Calculations on Sn$_2$PtCdO$_6$ [Cmmm] with rVV10 yield a computed E$_{gap}$ of 0.00 eV. Calculations on VRh [P4/mmm] with WC+SOC yield a computed E$_{gap}$ of 0.00 eV. Calculations on Ga2AlN2Sb [Cm] with HSE06 yield a computed E$_{gap}$ of 0.00 eV. Calculations on K$_2$Fr$_2$OCl$_2$ [I4/mmm] with PBEsol yield a computed E$_{gap}$ of 1.07 eV. Calculations on Ta$_3$ZrSi$_2$Ge$_2$Te$_4$ [Fmm2] with HSE12s yield a computed E$_{gap}$ of 0.00 eV. With HSE06, we obtain for Mg$_3$CdS$_2$Te$_2$ [Pm] (+1.5% biaxial strain in (001), no Poisson relaxation) a computed E$_{gap}$ of 1.85 eV. Calculations on Mg$_3$CdSTe$_3$ [R3m] with B1WC yield a computed E$_{gap}$ of 2.50 eV. Calculations on Al$_3$PSb$_2$ [I$\bar{4}$m2] ((110) in-plane biaxial strain of +1%) with HSE06 yield a computed E$_{gap}$ of 1.42 eV. With TASK, we obtain for alpha-NaFeO2-type SrHfN2 [R-3m] (-1% biaxial strain in the (0001) plane) a computed E$_{gap}$ of 1.16 eV. With r2SCAN-L, we obtain for rutile-type ruthenium dioxide ((110) in-plane biaxial strain of +3%) a computed E$_{gap}$ of 0.00 eV. In the lab, unstrained RuO2 (rutile, P42/mnm) shows a band gap of 0 eV (metallic, no gap). Calculations on As3BN4 [P-43m] with HSE06 yield a computed E$_{gap}$ of 0.00 eV. With MN15-L, we obtain for ZrMo2O8 [Pmn21] a computed E$_{gap}$ of 3.85 eV. With PBEsol, we obtain for germanium dioxide [Pna2$_1$] (-0.5% [100] uniaxial strain) a computed E$_{gap}$ of 3.60 eV. In the lab, unstrained GeO2 (rutile, P42/mnm) shows a band gap of 4.6 eV. With rMS-RPBEl, we obtain for Rb2YbCl4 [I4/mmm] (remark: 4f levels left out) a computed E$_{gap}$ of 5.68 eV. Calculations on BeK$_2$GeTe$_4$ [I$\bar{4}$] (+3% biaxial strain in (001), no Poisson relaxation) with DD-r2SCANH yield a computed E$_{gap}$ of 1.88 eV. Calculations on AlCuAgTe$_3$ [P1] (keeping the AgMnAlTe$_3$ lattice) with HSE06 yield a computed E$_{gap}$ of 0.00 eV.